Simulation summary

Crystal & Space group & System & Method & VBM depth below vacuum [eV] \\
\hline
HfGeO4 & Cmmm & (100) surface, 6.5 Å film & DFT (LDA) & 8.4 \\
CdZnSSe & P3m1 & (11$\bar{2}$0)-oriented surface, 6.1 Å thick film & DFT-PBEsol & 6.0 \\